amorphous indium gallium oxide with an atomic In:Ga ratio of 1:2, Ga atom (bonded to 4 O at 1.85 to 1.88 Å), defect-free, melt-quenched sample 8 by HSE06 on r²SCAN geometries (remark: such values missed their lab check; a learned potential made the glass) -> ⁷¹Ga QCC (C_Q) 12.6 MHz
amorphous indium gallium zinc oxide with an atomic ratio of In:Ga:Zn = 1:1:2, Ga atom (bonded to 4 O; 3.32 Å from the defect) at an O vacancy (charge +2; the missing O was bonded to 2 In and 2 Zn; nearest metals Zn at 1.8 Å, In at 2.3 Å, In at 2.3 Å, Zn at 2.8 Å and Ga at 3.3 Å) by HSE06 on r²SCAN geometries (remark: such values missed their lab check; a learned potential made the glass) -> ⁷¹Ga QCC (C_Q) -16.8 MHz